RuIrCo3 (space group I4mm), (110) surface, 3.7 Å film by PBEsol → calculated electronic band gap 0.00 eV
molybdenite (MoS₂) (space group P6₃/mmc), point defect Cl_S, 1 in 16 by LDA → calculated widest band gap in the vicinity of the Fermi level 0.426 eV, calculated HOMO-LUMO gap 0.000 eV
trigonal PbSb₂O₆ (112̄0) surface (space group P3̄1m), 5.4 Å film by PBE → E_vac − E_CBM 4.40 eV
TlI (space group Fm-3m), neutral Tl vacancy, 32-atom cell by PBE → calculated widest band gap in the vicinity of the Fermi level 2.136 eV, calculated HOMO-LUMO gap 0.000 eV; vs experiment: undoped TlI (Cmcm): band gap = 2.8 eV
InBi (space group P4/nmm), (001) surface, 20.1 Å film by LDA → work function φ 4.60 eV
NaAgGeS3 (space group P21) by PBE (remark: doubtful) → reciprocal of the direction-averaged inverse hole effective mass 1.335 m_e
bcc Fe (001) surface, 11.3 Å film by EAM (force field) → surface energy σ 1.69 J/m^2; vs experiment: Fe (α (bcc), Im-3m): mean surface energy = 2.2 J/m²
A15 Ti₃Au, neutral point defect Hᵢ, 32-atom cell by r2SCAN → electronic DOS in a window of about ±0.4 eV centered on the Fermi energy 0.932 states/eV per atom
rhombohedral Sn₃SeS₅ (space group R3), atomically thin sheet, 2 layers by PBE+D3(BJ) → energy of cleavage 0.34 J/m^2
NaI, thin (110)-oriented layer, about 11 Å thick, with Li for the outermost Na by PBEsol → ionization potential 5.93 eV
orthorhombic HfTiC (010) surface (space group Cmmm), 7.6 Å film by PBEsol → surface energy σ 2.72 J/m^2
RuNi (space group R-3m), under -0.8% of biaxial strain in the (0001) plane ({111} on the underlying cubic axes) by LDA → unit-cell edge length a 2.549 Å, lattice parameter c 12.41 Å